Calculated properties

## otherwise H-terminated Si(001)-2×1, band of the Ge-H stretch of GeH bonded to Ge and two Si (one mode per cell) at the reacting site after the step SiH3CH3(g) → SiH2CH3* + H* (at the two atoms of one dimer (bare Ge and bare Ge)), slab model with a cell area of 2.4 nm²
r2SCAN+rVV10 results
remark: not checked against measurements; this method's intensities are noisy on Si and Ge, and weak ones by twofold or more; the product may have lower forms
IR intensity per cell from the dynamic dipole normal to the surface: 24 km/mol